Calculated properties

We ran hybrid DFT (HSE06) on CaFeCoC2 (100) (space group I-4m2, No. 119) (t_film = 6.8 Å) (remark: doubtful: it includes the strain energy of another functional's geometry) and found that its surface energy γ is 2.06 J/m².
When Pu2Ni2Sn (space group P4/mbm) is calculated with LDA+SOC (remark: not the ground state), the magnetic moment is 1.73 μ_B/atom.
We ran DFT-LDA on TiRu3P2 (space group Pmc21, No. 26) and found that its calculated band gap is 0.00 eV.
We ran DFT (r2SCAN) on the neutral N vacancy (V_N) (site 3 of 8) in Zn3Al2Sn3N8 (space group Pm, No. 6) (32-atom supercell) and found that its mean outward relaxation of the nearest neighbours around the defect is 0.097 angstrom and its largest host-atom relaxation distance is 0.248 angstrom.
When KCaSbI6 (11-20) (space group P312, No. 149) (t_film = 11.8 Å) is calculated with hybrid DFT (HSE06), the ⟨d_NN⟩ is 3.024 angstrom, the slab thickness between the outermost nuclei is 11.20 angstrom and the closest atom–atom distance is 2.822 angstrom.
When Cu2VS4 (space group P-42m) is calculated with rev-vdW-DF2, the E_form is -0.59 eV atom⁻¹.
When Bi at the Se position (Bi_Se) (site 3 of 3) in Hf2SnSSe5 (space group Cm, No. 8) (1 in every 30 substituted) is calculated with r2SCAN+D3(BJ) (remark: doubtful), the ΔE_sub is 2.02 eV.
We ran hybrid DFT (HSE06) on V4ZnAlC2 (space group Amm2, No. 38) and found that its density of states N(E) averaged over approximately E_F ± 0.4 eV is 0.441 states/eV per atom.
When a neutral Ni-on-Pt antisite in MgPt2Ni (space group P4/mmm) (32-atom cell) is calculated with DFT (PBEsol), the density of states N(E) averaged over approximately E_F ± 0.4 eV is 0.967 states/eV per atom, the spin polarization near the Fermi level is -16.63 %, the total magnetization of the cell is 6.445 Bohr magnetons and the largest atomic spin magnetic moment is 0.521 Bohr magnetons.
When NiAs-type CoS (space group P63/mmc) is calculated with r2SCAN+rVV10, the density of states N(E) averaged over approximately E_F ± 0.2 eV is 0.563 states/eV per atom and the avg. Fermi velocity v_F is 3.750 10⁵ m/s.
We ran BEEF-vdW on HfCrAl4 (001) (space group Pmma, No. 51) (t_film = 19.7 Å) and found that its calculated band gap is 0.00 eV.
When Mg2HgS3 (space group Fdd2, No. 43) is calculated with MACE-MPA-0 (machine-learned potential), the Hill shear modulus is 17.99 GPa, the Young's modulus (Voigt–Reuss–Hill average) is 48.54 GPa and the Hill-averaged Poisson ratio is 0.349.